Simulation summary

Within DFT-r2SCAN, Tc₂In₂O₇ [Fd3̄m, cubic] is found to have a magnetic moment of 0.0 μB per atom. Within DFT-r2SCAN, Zn₃Mn₂V₅ [P4/mmm, tetragonal] (remark: the magnetic order is undecided) is found to have a magnetic moment of 0.0 μB per atom. MoNbZrS₅ [P3m1, trigonal] was studied in r2SCAN+rVV10, where its magnetic moment equals 0.0 μB per atom. AlGaMnSmGe [P4/nmm, tetragonal] was studied in DFT-r2SCAN (remark: 4f moments left out), where its magnetic moment equals 0.0 μB per atom. Within DFT-r2SCAN, Cu₃Pd₄Co [Im3̄m, cubic] is found to have a magnetic moment of 0.4 μB per atom. Within r2SCAN+U, IrVO3 [P4/nmm] (remark: the magnetic order is undecided) is found to have a magnetic moment of 0.0 μB per atom. Within DFT-r2SCAN, Ti₈Ni₂CaNaN₁₂ [Pmma, orthorhombic] (remark: the magnetic order is undecided) is found to have a magnetic moment of 0.0 μB per atom. paramelaconite (Cu₄O₃) was studied in r2SCAN+U, where its magnetic moment equals 0.0 μB per atom.